Computed values

formula	case	method	remark	result
amorphous In-Ga-Zn oxide (In:Ga:Zn = 4:1:1)	O atom (neighbours In at 2.11 Å (which has 5 O), In at 2.15 Å (5 O), In at 2.19 Å (6 O); 2.65 Å from the defect) at an O vacancy with one H 2.0 Å away (charge 0; as H on metal; the missing O was bonded to 3 In and 1 Zn; the metals nearest to the vacant site are In at 1.9 Å, Ga at 1.9 Å, In at 2.5 Å, In at 3.0 Å and Zn at 3.0 Å)	LAK on r2SCAN geometries	a learned potential made the glass; the structure isn't a minimum in HSE06; it may ionize in a larger cell; this form is never the stable one in HSE06	s contribution to the local spin moment in the PAW sphere 0.004 electrons; α minus β p-electron population in the atom's PAW sphere 0.073 electrons
a-InGaZnO (In:Ga:Zn = 1:1:4)	O atom (neighbours Ga at 1.83 Å (which has 4 O), Zn at 1.99 Å (4 O), In at 2.08 Å (3 O); 3.24 Å from the defect) at an O vacancy holding one H (charge 0; as H on metal; the missing O was bonded to 1 Ga and 2 Zn; nearest metals Ga at 1.9 Å, Zn at 2.0 Å, Zn at 2.3 Å, In at 2.8 Å and Zn at 3.5 Å)	HSE06 on r2SCAN geometries	a learned potential made the glass; it may ionize in a larger cell; this form is never the stable one in HSE06	s contribution to the local spin moment in the PAW sphere 0.009 electrons; α minus β p-electron population in the atom's PAW sphere 0.062 electrons
InGaZnO₄ in a low-density amorphous state at 5.53 g/cm³	Ga atom (neighbours O at 1.82, 1.84 and 1.96 Å; nearest metal Zn at 2.72 Å; 1.62 Å from the defect) with the most spin in its sphere at an O vacancy with one H 2.3 Å away (charge 0; as H on metal; the missing O was bonded to 1 Ga and 2 Zn; the metals nearest to the vacant site are Ga at 1.6 Å, Zn at 2.0 Å, Zn at 2.7 Å, Ga at 3.0 Å and Ga at 3.7 Å)	r²SCAN	a learned potential made the glass; the structure isn't a minimum in HSE06; it may ionize in a larger cell; this form is never the stable one in HSE06	s contribution to the local spin moment in the PAW sphere 0.122 electrons; α minus β p-electron population in the atom's PAW sphere 0.107 electrons; net spin of d character in the atom's projector augmented-wave sphere 0.003 electrons
a-InGaZnO (In:Ga:Zn = 1:4:1)	O atom (neighbours Ga at 1.87 Å (which has 4 O), Ga at 1.92 Å (4 O), In at 2.19 Å (5 O); 2.87 Å from the defect) at an O vacancy (charge +1; the missing O was bonded to 3 Ga; nearest metals Ga at 1.8 Å, Ga at 2.1 Å, Ga at 3.0 Å, Zn at 3.1 Å and Ga at 3.5 Å)	r²SCAN	a learned potential made the glass; this form is never the stable one in HSE06	s contribution to the local spin moment in the PAW sphere 0.007 electrons; α minus β p-electron population in the atom's PAW sphere 0.032 electrons